Computed values

Formula	Symmetry	System	Theory	Remark	Isotropic ¹⁴N hyperfine coupling a [MHz]	Axial ¹⁴N hyperfine coupling b (A∥ = a + 2b) [MHz]
wurtzite AlN	P63mc	Ca on Al's site next to Ti on Al's site, charge -1, spin 1/2, about Cs symmetry, nucleus: N with 3 Al at 1.86 to 1.87 Å and 1 Ti at 2.05 Å, 2.05 Å from the atom with the most spin	r2SCAN on HSE06 geometries	in a test radical the isotropic part was over 25% off the all-electron value	-1.60	1.28